Calculated properties

RuGeO4 [Cmmm], (010) surface, thickness t = 12.7 Å by DFT (PBEsol) => average nearest-neighbor distance 1.885 Å, vertical distance between the film's topmost and bottommost nuclei 12.06 Å, shortest nearest-neighbor distance 1.829 Å
ferroelectric lithium niobate, (11-20) surface, thickness t = 5.2 Å by DFT (PBE) => average nearest-neighbor distance 1.859 Å, vertical distance between the film's topmost and bottommost nuclei 4.840 Å, shortest nearest-neighbor distance 1.791 Å
rock salt barium telluride [Fm-3m], (110) surface, thickness t = 5.0 Å by DFT (PBE) => average nearest-neighbor distance 3.324 Å, vertical distance between the film's topmost and bottommost nuclei 2.482 Å, shortest nearest-neighbor distance 3.324 Å
B2 iron monoaluminide, (110) surface, thickness t = 10.2 Å by DFT (PBE) => average nearest-neighbor distance 2.481 Å, vertical distance between the film's topmost and bottommost nuclei 8.739 Å, shortest nearest-neighbor distance 2.416 Å
K2CuAs [Cmcm], (010) surface, 19.1 Å film by DFT (PBE) => average nearest-neighbor distance 2.827 Å, vertical distance between the film's topmost and bottommost nuclei 18.31 Å, shortest nearest-neighbor distance 2.294 Å
BiSb3Se2Te4 [Pm], two-dimensional structure, 2-layer by PBE+D3(BJ) => average nearest-neighbor distance 2.937 Å, thickness d from the bottommost to the topmost atom 17.17 Å, average interlayer distance d 9.846 Å
CdHgZnS3 [P3m1], (11-20) surface, thickness t = 4.1 Å by DFT (PBE) => average nearest-neighbor distance 2.383 Å, vertical distance between the film's topmost and bottommost nuclei 2.562 Å, shortest nearest-neighbor distance 2.268 Å
Fe2InSb [P21], (100) surface, thickness t = 10.0 Å by DFT (PBEsol) => average nearest-neighbor distance 2.523 Å, vertical distance between the film's topmost and bottommost nuclei 9.693 Å, shortest nearest-neighbor distance 2.369 Å
InGaN2 [Pmn21], (100) surface, 8.4 Å film by DFT (PBEsol) => average nearest-neighbor distance 1.955 Å, vertical distance between the film's topmost and bottommost nuclei 7.042 Å, shortest nearest-neighbor distance 1.837 Å
ordered Ge0.25Si0.75O2 [Immm], (001) surface, thickness t = 9.2 Å by DFT (PBE) => average nearest-neighbor distance 1.766 Å, vertical distance between the film's topmost and bottommost nuclei 8.464 Å, shortest nearest-neighbor distance 1.697 Å
ordered In0.25Ga0.25Al0.5N [P3m1], (11-20) surface, thickness t = 6.5 Å by DFT (PBE) => average nearest-neighbor distance 1.884 Å, vertical distance between the film's topmost and bottommost nuclei 5.427 Å, shortest nearest-neighbor distance 1.802 Å
Ti2N2O [Cmc21], (010) surface, thickness t = 12.1 Å by DFT (PBE) => average nearest-neighbor distance 1.833 Å, vertical distance between the film's topmost and bottommost nuclei 11.83 Å, shortest nearest-neighbor distance 1.762 Å
NaTl-type LiZn, (111) surface, thickness t = 14.2 Å by DFT (PBE) => average nearest-neighbor distance 2.628 Å, vertical distance between the film's topmost and bottommost nuclei 13.44 Å, shortest nearest-neighbor distance 2.572 Å
bismuth oxytelluride (Bi2O2Te) [I4/mmm], (101) surface, thickness t = 11.5 Å by DFT (PBE) => average nearest-neighbor distance 2.416 Å, vertical distance between the film's topmost and bottommost nuclei 9.823 Å, shortest nearest-neighbor distance 2.187 Å
hexagonal Ni3Sn, (0001) surface, thickness t = 4.2 Å by DFT (PBEsol) => average nearest-neighbor distance 2.471 Å, vertical distance between the film's topmost and bottommost nuclei 2.574 Å, shortest nearest-neighbor distance 2.416 Å
Pb3Sn2S5 [C2/m], (010) surface, thickness t = 8.4 Å by DFT (PBE) => average nearest-neighbor distance 2.694 Å, vertical distance between the film's topmost and bottommost nuclei 6.649 Å, shortest nearest-neighbor distance 2.638 Å